DFT results

1. Pb3Be3S2Se4 in Cm, +0.75% uniaxial strain along [010]: PBEsol+D3(BJ) energy relative to the unstrained cell 0.253 meV/atom, uniaxial stress, positive in tension 0.490 GPa
2. tetragonal Hg₅S₄Te in I4̄: DFT-HSE06 computed band gap 0.23 eV
3. Ca4Ti3O10 in I4/mmm: mBEEF formation energy -3.38 eV per atom [experimental value: Ca4Ti3O10 (Pbca): formation enthalpy = -5664.7 kJ/mol (298 K)]
4. Pb2Se3 in R-3c: DFT-HSE06 density of states within about 0.2 eV of the Fermi level 0.648 states/eV per atom
5. triclinic Hg₃GeO₄ in P1, +1.5% biaxial strain in the (100) plane, other dimensions held: r²SCAN+D3(BJ) mean electron effective mass 0.58 electron masses
6. orthorhombic molybdenum rhenium telluride (MoReTe₄) in Pmmn: r²SCAN+rVV10 formation energy -0.08 eV per atom
7. monoclinic Ca-Pd-Ga compound CaPdGa in P2₁/c: DFT-HSE06 computed band gap 0.00 eV
8. orthorhombic Sc-Zr-Co compound ScZr₅Co₆ in Immm, spins ferromagnetic: mBEEF (remark: doubtful: it includes the strain energy of another functional's geometry) formation energy -0.46 eV per atom